DFT results

[r2SCAN] Nb2W2CN2 [C2], Imm2 order: a = 6.117 Å, lattice parameter b = 8.665 Å, unit-cell edge length c = 4.305 Å, theoretical density = 12.16 g/cm3, mean nearest-neighbour distance = 2.149 Å
[r2SCAN] Al7Co2Nb2Ta [Cm], uniaxial strain ε = +1.5% along [010]: a = 13.45 Å, lattice parameter b = 5.487 Å, unit-cell edge length c = 4.880 Å, theoretical density = 6.222 g/cm3, mean nearest-neighbour distance = 2.632 Å, smallest first-neighbour distance of tantalum = 2.647 Å
[HSE06] SnZnAsP [I212121]: a = 5.755 Å, lattice parameter b = 5.780 Å, unit-cell edge length c = 11.56 Å, theoretical density = 5.008 g/cm3, mean nearest-neighbour distance = 2.454 Å, smallest first-neighbour distance of phosphorus = 2.403 Å
[r2SCAN+D3(BJ)] C10H6N2O4 [P-1], pressure: 1.5 GPa: a = 6.767 Å, lattice parameter b = 7.304 Å, unit-cell edge length c = 8.972 Å, theoretical density = 1.821 g/cm3, mean nearest-neighbour distance = 1.175 Å, smallest first-neighbour distance of nitrogen = 1.222 Å